Simulation summary

Cu3Sn [Pm-3m, #221] by HSE06 (remark: without LO-TO splitting) => top zone-centre optical mode 191 cm⁻¹
GePt3Sr2 [R-3m, #166] by HSE06 (remark: without LO-TO splitting) => top zone-centre optical mode 182 cm⁻¹
CoReRhSi [F-43m, #216] by HSE06 (remark: without LO-TO splitting) => top zone-centre optical mode 241 cm⁻¹
Al3Co2Ni [P4/mmm, #123], keeping the Co2PtAl3 lattice by HSE06 (remark: without LO-TO splitting) => top zone-centre optical mode 360 cm⁻¹
Ag10InSn [C2/m, #12] by PET-OMat-S (machine-learned potential) (remark: without LO-TO splitting) => top zone-centre optical mode 151 cm⁻¹
Co4NiPt [P6/mmm, #191], under an applied pressure of 6 GPa by PET-OMat-S (machine-learned potential) (remark: without LO-TO splitting) => top zone-centre optical mode 296 cm⁻¹
ZrP2 [P6/mmm] by PBEsol (remark: without LO-TO splitting) => top zone-centre optical mode 285 cm⁻¹
Mg4SbSn [P4/mmm, #123] by HSE06 (remark: without LO-TO splitting) => top zone-centre optical mode 227 cm⁻¹